DFT results

At the r²SCAN + spin-orbit coupling level, tetragonal Mn4Ni5Zn [P4/mmm, tetragonal] shows a spin magnetization μ₀M of 1.86 T.

According to r²SCAN + spin-orbit coupling, cubic V2CrCo3Ga2 [Pn-3m, cubic] has a spin magnetization μ₀M of 0.12 T.

According to r²SCAN + spin-orbit coupling, orthorhombic LaCo5 [Cmmm, orthorhombic] has a spin magnetization μ₀M of 1.04 T. Measurements on LaCo5 (CaCu5 type, P6/mmm) find a saturation magnetisation of 0.91 T (298 K).

According to r²SCAN + spin-orbit coupling, cubic Mn3Sn [Fm-3m, cubic] has a spin magnetization μ₀M of 0.60 T.

At the r²SCAN + spin-orbit coupling level, CuZnRuO4 [Imma] shows a spin magnetization μ₀M of 0.30 T.

At the r²SCAN + spin-orbit coupling level, CuCr2S4 [Fd-3m] shows a spin magnetization μ₀M of 0.50 T. In experiments on it, the saturation moment per atom is 0.71 μB (spinel, approximate value).

According to r²SCAN + spin-orbit coupling, cubic NiPS [P213, cubic] has a spin magnetization μ₀M of 0.13 T.

At the r²SCAN + spin-orbit coupling level, TaMnFeGa [F-43m] shows a spin magnetization μ₀M of 1.01 T.

At the r²SCAN + spin-orbit coupling level, orthorhombic MnCu3 [Pmmn, orthorhombic] shows a spin magnetization μ₀M of 0.98 T.

According to r²SCAN + spin-orbit coupling, Rb3(O2)F2 [Immm] has a spin magnetization μ₀M of 0.08 T.

At the r²SCAN + spin-orbit coupling level, Eu3(BO3)2 [C2/c] shows a spin magnetization μ₀M of 1.65 T.

At the r²SCAN + spin-orbit coupling level, hexagonal gadolinium chloride shows a spin magnetization μ₀M of 0.83 T. When it is measured, the saturation magnetisation is 0.844 T (Y(OH)3 type).